{"compound": "Ge(100) 2×1 with both atoms of every dimer bearing one Cl, and F in place of 0.8 Cl per nm²", "system": "1.28 nm² cell", "method": "r2SCAN+rVV10", "remark": "from a provisional projection", "⟨ICOHP⟩ of intact Ge–Ge back bonds, before modification, surface Ge sites taking up 1 added F [eV]": -4.98, "back-bond strength as mean ICOHP after modification, intact Ge–Ge bonds of surface Ge bonded to 1 added F [eV]": -5.08}